Computed values

* Na2LiAlI4 (I4/mmm): WC lowest optical phonon at the zone centre (negative if imaginary) -36.11 cm⁻¹